Computed values

When PbIBr (space group Pnma) is calculated with r2SCAN+rVV10, the max. Brillouin FOM (n⁷p²/ρv) is 4193.9 10⁻⁹ m² s/kg, the orientation-averaged dn/dp is 103.38 10⁻³ per GPa, the maximum stress-optic constant C is 90.6 per TPa and the max. AOFM for longitudinal acoustic waves is 596.65 10⁻¹⁵ s³/kg.
When Rb2ZrS3 (space group Cmcm, No. 63) is calculated with r2SCAN+rVV10, the max. Brillouin FOM (n⁷p²/ρv) is 908.2 10⁻⁹ m² s/kg, the orientation-averaged dn/dp is 29.68 10⁻³ per GPa and the max. AOFM for longitudinal acoustic waves is 65.3 10⁻¹⁵ s³/kg.
When Sb3AsO6 (space group R-3m) is calculated with r2SCAN+rVV10, the max. Brillouin FOM (n⁷p²/ρv) is 994.8 10⁻⁹ m² s/kg, the orientation-averaged dn/dp is 58.37 10⁻³ per GPa, the maximum stress-optic constant C is 31.47 per TPa and the max. AOFM for longitudinal acoustic waves is 114.7 10⁻¹⁵ s³/kg.
When Li3Au2I5 (space group C222, No. 21) is calculated with r2SCAN+rVV10, the max. Brillouin FOM (n⁷p²/ρv) is 1817.8 10⁻⁹ m² s/kg, the orientation-averaged dn/dp is 78.82 10⁻³ per GPa, the maximum stress-optic constant C is 72.56 per TPa and the max. AOFM for longitudinal acoustic waves is 260.4 10⁻¹⁵ s³/kg.
When Ba2AlH7 (space group C2/c) is calculated with r2SCAN+rVV10, the max. Brillouin FOM (n⁷p²/ρv) is 293.8 10⁻⁹ m² s/kg, the orientation-averaged dn/dp is 16.47 10⁻³ per GPa, the maximum stress-optic constant C is 7.42 per TPa and the max. AOFM for longitudinal acoustic waves is 9.20 10⁻¹⁵ s³/kg.
When calcium nitride fluoride (space group R-3m, No. 166) is calculated with r2SCAN+rVV10, the max. Brillouin FOM (n⁷p²/ρv) is 229.8 10⁻⁹ m² s/kg, the orientation-averaged dn/dp is 3.53 10⁻³ per GPa, the maximum stress-optic constant C is 6.7 per TPa and the max. AOFM for longitudinal acoustic waves is 2.49 10⁻¹⁵ s³/kg.
When Cs3AuI2 (space group I4/mmm) is calculated with r2SCAN+rVV10, the max. Brillouin FOM (n⁷p²/ρv) is 514 10⁻⁹ m² s/kg, the orientation-averaged dn/dp is 55.60 10⁻³ per GPa and the max. AOFM for longitudinal acoustic waves is 86.5 10⁻¹⁵ s³/kg.
When perovskite SmRhO3 is calculated with r2SCAN, the max. Brillouin FOM (n⁷p²/ρv) is 400.9 10⁻⁹ m² s/kg, the orientation-averaged dn/dp is -4.18 10⁻³ per GPa, the maximum stress-optic constant C is 18.01 per TPa and the max. AOFM for longitudinal acoustic waves is 21.39 10⁻¹⁵ s³/kg.
When Cs2Se3S2 (space group P212121) is calculated with r2SCAN+rVV10, the max. Brillouin FOM (n⁷p²/ρv) is 3002 10⁻⁹ m² s/kg, the orientation-averaged dn/dp is 114.33 10⁻³ per GPa, the maximum stress-optic constant C is 140.07 per TPa and the max. AOFM for longitudinal acoustic waves is 368.14 10⁻¹⁵ s³/kg.
We ran r2SCAN+rVV10 on tetragonal barium peroxide and found that its max. Brillouin FOM (n⁷p²/ρv) is 165.7 10⁻⁹ m² s/kg, its orientation-averaged dn/dp is 4.55 10⁻³ per GPa, its maximum stress-optic constant C is 11.2 per TPa and its max. AOFM for longitudinal acoustic waves is 12.06 10⁻¹⁵ s³/kg.
When Ca2PI (space group R-3m) is calculated with r2SCAN+rVV10, the max. Brillouin FOM (n⁷p²/ρv) is 523 10⁻⁹ m² s/kg, the orientation-averaged dn/dp is 19.72 10⁻³ per GPa, the maximum stress-optic constant C is 7.14 per TPa and the max. AOFM for longitudinal acoustic waves is 12.48 10⁻¹⁵ s³/kg.
We ran r2SCAN+rVV10 on AgPO3 (space group P212121) and found that its max. Brillouin FOM (n⁷p²/ρv) is 780 10⁻⁹ m² s/kg.
We ran r2SCAN on Na6Mg2(CO3)4(SO4) (space group Fd-3) and found that its max. Brillouin FOM (n⁷p²/ρv) is 35.5 10⁻⁹ m² s/kg, its orientation-averaged dn/dp is 3.50 10⁻³ per GPa, its maximum stress-optic constant C is 3.2 per TPa and its max. AOFM for longitudinal acoustic waves is 0.55 10⁻¹⁵ s³/kg.
When Ba2NF (space group R-3m) is calculated with r2SCAN+rVV10, the max. Brillouin FOM (n⁷p²/ρv) is 944 10⁻⁹ m² s/kg, the orientation-averaged dn/dp is 10.08 10⁻³ per GPa, the maximum stress-optic constant C is 34.46 per TPa and the max. AOFM for longitudinal acoustic waves is 36.63 10⁻¹⁵ s³/kg.